Calculated properties

At the MS0 level, Be3Hg2ZnTe6 (P3m1) shows a volume of 27.2 Å³/atom.
According to SevenNet-l3i5+D3(BJ) (machine-learned potential), triclinic AsOF (P-1, triclinic) (2 GPa) has a volume of 14.0 Å³/atom.
According to PET-MAD-S 1.6 (machine-learned potential), BaCu2GaGe (I-4m2) has a volume of 20.6 Å³/atom.
According to GGA-PBEsol, monoclinic Zn4STe3 (Cm, monoclinic) has a volume of 25.5 Å³/atom.
At the vdW-DF2 level, chalcopyrite MgSnAs2 shows a volume of 30.5 Å³/atom.
According to r²SCAN, monoclinic SnHf2SiO8 (C2/m, monoclinic) has a volume of 11.2 Å³/atom.
According to r2SCAN+D3(BJ), rhombohedral Ba2MgV2O8 (R-3m, rhombohedral) has a volume of 14.4 Å³/atom.
At the GFN1-xTB (tight binding) level, tetragonal In3Ga2Al2P7 (I-4m2, tetragonal) shows a volume of 23.6 Å³/atom.
According to r²SCAN, hexagonal ZnAu2Al (P6_3/mmc, hexagonal) has a volume of 17.1 Å³/atom.
At the PET-OMAD-S (machine-learned potential) level, monoclinic Al3PAsSb (Cm, monoclinic) shows a volume of 23.8 Å³/atom.
According to PET-OMAD-S (machine-learned potential), monoclinic Sr2Pd2SbAs (C2/m, monoclinic) has a volume of 24.9 Å³/atom.
According to rev-vdW-DF2, trigonal ScCu2AlO4 (P-3m1, trigonal) has a volume of 11.5 Å³/atom.